Calculated properties

crystal & space group & case & functional & remark & calculated band gap [eV] \\
\hline
MoVN & P4/nmm & - & r2SCAN & - & 0.0 \\
MgNiO2 & I41/amd & - & HSE06 & not the ground state & 3.5 \\
K$_2$H$_6$GeO$_6$ & R$\bar{3}$ & - & TASK & - & 6.7 \\
ZnRbSb & P6$_3$/mmc & lattice parameters set to KZnSb values & RS-DDH+SOC & - & 1.1 \\
SnGe$_2$STe$_2$ & P3m1 & under 2 GPa pressure & PBEsol & - & 0.2 \\
Al$_2$RaH$_6$ & R3m & - & HSE06 & - & 2.8 \\
TiSi3C4 & Pmm2 & -0.5% biaxial strain in the (001) plane & r²SCAN+D3(BJ)-ATM & - & 1.6 \\
InTlRb$_2$Br$_4$ & P2/m & - & HSE06 & - & 3.5 \\